ZrTiN in Pmmn
functional: r2SCAN
plasma energy: 3.9 eV
root mean square Fermi speed: 0.38 ×10⁶ m/s
states of both spins at Fermi level: 0.59 per eV per atom
electron phonon coupling lambda: 0.58
transport electron phonon coupling: 0.60
phonon energy below which half of the transport coupling lies: 20 meV

SrLaON in Pmma, evaluated at temperature T = 600 K
functional: r2SCAN
median free path (heat carriers): 33 nm
median speed (heat carriers): 2.7 km/s
median lifetime (heat carriers): 11 ps